First-principles data

At the r²SCAN with spin–orbit coupling level, AgAlP2Se6 (C2) shows a r2SCAN gap with the coupling of 1.47 eV. When AgAlP2Se6 (monoclinic) is measured, the band gap is 2.42 eV. According to r²SCAN with spin–orbit coupling, BaSrS2 (R-3m) has a r2SCAN gap with the coupling of 2.61 eV. At the r²SCAN with spin–orbit coupling level, gamma-InSe (R3m) shows a r2SCAN gap with the coupling of 0.81 eV. Experiment gives it a band gap of 1.25 eV (γ, single crystal, 298 K, PL peak energy, exfoliated multilayer flake about 20 nm thick, photoluminescence). At the r²SCAN with spin–orbit coupling level, CaYAuSe3 (Cmcm) shows a r2SCAN gap with the coupling of 1.44 eV. At the r²SCAN with spin–orbit coupling level, C15H9Br3N2O4S (P-1) shows a r2SCAN gap with the coupling of 2.68 eV. At the r²SCAN with spin–orbit coupling level, ZnTiN2 (P3m1) shows a r2SCAN gap with the coupling of 1.34 eV. At the r²SCAN with spin–orbit coupling level, La2O2(CN2) (P63/mmc) shows a r2SCAN gap with the coupling of 4.04 eV. According to r²SCAN with spin–orbit coupling, Sr2Ac3PaN6 (C2/m) has a r2SCAN gap with the coupling of 0.62 eV. At the r²SCAN with spin–orbit coupling level, Cs2RbLaBr6 (P21/c) shows a r2SCAN gap with the coupling of 4.53 eV. At the r²SCAN with spin–orbit coupling level, KBiP4O12 (P21) shows a r2SCAN gap with the coupling of 4.36 eV. At the r²SCAN with spin–orbit coupling level, K2NaInSb2 (Cmce) shows a r2SCAN gap with the coupling of 0.97 eV. At the r²SCAN with spin–orbit coupling level, HfBr4 (P2/c) shows a r2SCAN gap with the coupling of 3.36 eV. According to r²SCAN with spin–orbit coupling, HgUO4 (Cmmm) has a r2SCAN gap with the coupling of 1.68 eV. According to r²SCAN with spin–orbit coupling, K3Li3MgBr8 (R-3m) has a r2SCAN gap with the coupling of 4.81 eV. At the r²SCAN with spin–orbit coupling level, ScAl2CON (R-3m) shows a r2SCAN gap with the coupling of 0.43 eV. According to r²SCAN with spin–orbit coupling, YTaO4 (P21/c) has a r2SCAN gap with the coupling of 3.25 eV. Measurements on YTaO4 (phase not stated) find an optical gap of 5.1 eV (absorbance spectrum).